Computed values

According to PBEsol, the yttrium germanide YGe2 (No. 65) (wavelength: 633, thickness: 10) has a b* (yellowness/blueness) of 4, a CIELAB chroma C*ab of 4, a solar-weighted absorptance of a planar surface of 36 %, a visible light transmission (VLT) at 10 nm film thickness of 21 %, a photon-energy span of the hyperbolic band of 0.00 eV and a difference in %R between polarizations (λ = 633 nm) of 8 points.
At the r2SCAN level, Fe14CoGa intermetallic (No. 65) (wavelength: 633, thickness: 10) shows a b* (yellowness/blueness) of 3, a CIELAB chroma C*ab of 3, a solar-weighted absorptance of a planar surface of 38 %, a visible light transmission (VLT) at 10 nm film thickness of 26 %, a photon-energy span of the hyperbolic band of 0.00 eV and a difference in %R between polarizations (λ = 633 nm) of 1 points.
At the r2SCAN level, YMn4Ga4Al4 intermetallic (No. 139) (wavelength: 555, thickness: 10) shows a b* (yellowness/blueness) of 3, a CIELAB chroma C*ab of 3, a solar-weighted absorptance of a planar surface of 41 % and a visible light transmission (VLT) at 10 nm film thickness of 21.3 %.
At the PBEsol level, HoNiCu4 intermetallic (No. 187) (wavelength: 555, thickness: 200) shows a b* (yellowness/blueness) of 4, a CIELAB chroma C*ab of 5, a solar-weighted absorptance of a planar surface of 31 %, a visible light transmission (VLT) at 200 nm film thickness of 0.00 %, a photon-energy span of the hyperbolic band of 0.00 eV and a difference in %R between polarizations (λ = 555 nm) of 5 points.
According to PBEsol, the platinum silicide Pt2Si (No. 139) (wavelength: 633, thickness: 10) has a b* (yellowness/blueness) of 4, a CIELAB chroma C*ab of 4, a solar-weighted absorptance of a planar surface of 34 %, a visible light transmission (VLT) at 10 nm film thickness of 27 %, a photon-energy span of the hyperbolic band of 0.00 eV and a difference in %R between polarizations (λ = 633 nm) of 19 points.
According to r2SCAN+rVV10, Rb2Sb3Te6 (No. 12) (wavelength: 633, thickness: 10) has a b* (yellowness/blueness) of -1, a CIELAB chroma C*ab of 2, a solar-weighted absorptance of a planar surface of 61 %, a visible light transmission (VLT) at 10 nm film thickness of 23 %, a photon-energy span of the hyperbolic band of 0.22 eV and a difference in %R between polarizations (λ = 633 nm) of 13 points.
At the r2SCAN level, Y2In intermetallic (No. 194) (wavelength: 633, thickness: 10) shows a b* (yellowness/blueness) of 2, a CIELAB chroma C*ab of 3, a solar-weighted absorptance of a planar surface of 49 %, a visible light transmission (VLT) at 10 nm film thickness of 34 %, a photon-energy span of the hyperbolic band of 0.00 eV and a difference in %R between polarizations (λ = 633 nm) of 0 points.
At the r2SCAN level, the yttrium tin telluride Y4SnTe3 (No. 65) (wavelength: 300, thickness: 10) shows a b* (yellowness/blueness) of 1, a CIELAB chroma C*ab of 2, a solar-weighted absorptance of a planar surface of 57 %, a visible light transmission (VLT) at 10 nm film thickness of 46 %, a photon-energy span of the hyperbolic band of 0.00 eV and a difference in %R between polarizations (λ = 300 nm) of 1 points.